[MACE-MPA-0 (machine-learned potential)] Sc4SeTe5, sheet: enthalpy of formation = -1.15 eV per atom
[PET-MAD-S 1.6 (machine-learned potential)] Hf2SiSn [P21/m]: G_VRH = 60.73 GPa, E_VRH = 155.0 GPa, Poisson's ratio (Voigt–Reuss–Hill average) = 0.276, polycrystalline longitudinal elastic wave velocity vl = 4.301 km/s, aggregate shear-wave velocity VS = 2.393 km/s, Debye temperature (elastic) = 293.7 K
[PBE] CoCu3 [Fm-3m], (110) surface, 8.1 Å film: E_vac − EF = 4.68 eV
[LDA] Hg2PBr [R3m]: DOS near EF (about ±0.2 eV) = 0.115 states/eV per atom
[PBE+D3(BJ)] PtTaS3Se [Pm]: enthalpy of formation = -0.68 eV per atom
[PET-MAD-S 1.6 (machine-learned potential)] Zr4CN [Cmmm], (010) facet, 15.3 Å film: surface energy per unit area = 2.14 J/m^2
[MACE-MPA-0 (machine-learned potential)] titanium orthosilicate (TiSiO4) [Pmn21], (100) facet, 4.2 Å film: surface energy per unit area = 1.61 J/m^2
[PBEsol] Ti2ZrNbSi8 [Cm], Sb substituting for Si (site 3 of 6), 1 in 32: lattice parameter a = 7.149 Å, cell length b = 7.219 Å, c lattice constant = 7.157 Å, average distance from the dopant site to its 6 nearest neighbors = 2.654 Å, relative change in mean atomic volume = 1.616 %